Simulation summary

When a neutral titanium vacancy in geikielite (MgTiO3) (Ti-rich conditions) is calculated with DFT (r2SCAN), the E_f is 14.10 eV.
We ran DFT (r2SCAN) on the (10-11) surface of UCo5 (space group R-3m) and found that its r²SCAN ΔE_ads(H) is -0.93 eV, its r²SCAN ΔE_ads(S) is -3.03 eV and its hydrogen adsorption energy minus sulfur adsorption energy with the r2SCAN meta-GGA functional is 2.10 eV.
When ScAsTe (space group P4/nmm) is calculated with r²SCAN+rVV10, the density ρ is 6.21 g/cm³, the energy relative to competing phases is 40 meV per atom, the cohesion energy is 4.36 eV per atom and the N(EF) is 0.31 per eV per atom.
We ran DFT (r2SCAN) on Heusler ScPd2Al (111) (space group Fm-3m) and found that its surface energy is 1.59 J m⁻².
We ran r²SCAN+rVV10 on La3CrN5 (space group I4/mcm) and found that its density ρ is 6.80 g/cm³, its energy relative to competing phases is -15 meV per atom and its cohesion energy is 5.96 eV per atom.
Measurements on Cu2GeS3 (Cc) find a density of 4.36 g/cm³. When monoclinic Cu2GeS3 (space group Cc) is calculated with DFT (r2SCAN), the density ρ is 4.48 g/cm³, the energy relative to competing phases is 9 meV per atom and the cohesion energy is 3.82 eV per atom.
We ran r²SCAN+rVV10 on a neutral tellurium vacancy in Cu2BeGeTe4 (space group I-4) and found that its change in total cell magnetization due to one vacancy is 0.00 Bohr magnetons.
When PuIn5 (space group Cmmm) is calculated with DFT (r2SCAN), the net magnetization is 0.00 μ_B/atom.
We ran hybrid DFT (HSE06) on pyrochlore Gd2Hf2O7 and found that its calculated minimum direct band gap is 5.01 eV.
We ran DFT (r2SCAN) on Lu2Mo3O12 (space group C2/c) and found that its B0 is 85 GPa.
When alpha-LiAlH4 is calculated with hybrid DFT (HSE06), the calculated VBM–CBM gap is 5.74 eV.
When SrHgPb (space group P6_3mc) is calculated with r²SCAN+rVV10, the V/N is 29.7 Å³/atom.
When a tungsten dopant on a silver site in Ag3Cu3P2S8 (space group P1) is calculated with the study of a defect in HSE06 (with r²SCAN's lattice and size correction), the donor level below the CBM (HSE06) is 1.28 eV, the acceptor transition level of the defect above the valence band maximum (HSE06) is 1.16 eV and the deepest defect transition level measured from the nearer of the VBM and CBM (HSE06) is 1.16 eV.
When Mg26SnSe27 (space group Fm-3m) is calculated with r²SCANh, the calculated E_gap with SO coupling is 2.45 eV, the density ρ is 4.28 g/cm³ and the energy relative to competing phases is 24 meV per atom.
When Li2NiO3 (space group C2/m) is calculated with G0W0@r²SCAN, before the exciton, the calculated fundamental gap from G0W0 without electron–hole interaction is 2.46 eV.
We ran DFT (r2SCAN) on Ba7Al4Ge9 (space group Fmm2) and found that its mean E_vac for a set of vacancies is 0.93 eV.
We ran DFT (r2SCAN) on Ti4TaIr (space group P4/mmm) and found that its density ρ is 9.50 g/cm³, its energy relative to competing phases is 103 meV per atom, its cohesion energy is 5.94 eV per atom and its N(EF) is 0.95 per eV per atom.
When the (01-18) surface of BaSr2V2O8 (space group R-3m) is calculated with r²SCAN+U, the surface energy is 0.75 J m⁻².
In experiments on Sb2Se3 (Pnma), the density is 5.81 g/cm³ (orthorhombic, 298 K) and the cohesive energy is 2.82 eV per atom (heats of formation). When orthorhombic Sb2Se3 is calculated with r²SCAN+rVV10, the density ρ is 5.72 g/cm³, the energy relative to competing phases is -51 meV per atom and the cohesion energy is 3.01 eV per atom.
When Hf3TiN4 (space group R-3m) is calculated with DFT (r2SCAN), the ΔEf is -1.88 eV per atom.
When interstitial He in LaMnSbO6 (space group P312) is calculated with DFT (r2SCAN), the binding energy Eb of one inserted He atom is -0.72 eV, the relaxation volume Ω_rel of an interstitial helium atom is 2.7 Å³ and the change in total magnetization of the cell upon insertion of one He atom is 0.00 Bohr magnetons.
We ran the study of a defect (r²SCAN+rVV10, against HSE06's band edges) on a ruthenium dopant on an indium site in InAsS4 (space group I-4) and found that its defect formation energy E_f (EF at midgap, most favorable chemical potentials) is 2.41 eV.
When ScSnO (space group P4/nmm) is calculated with DFT (r2SCAN), the density ρ is 5.48 g/cm³, the energy relative to competing phases is 165 meV per atom, the cohesion energy is 5.51 eV per atom and the N(EF) is 0.18 per eV per atom.
When Th3Sn (space group Pm-3m) is calculated with DFT (r2SCAN), the ΔEf is -0.34 eV per atom.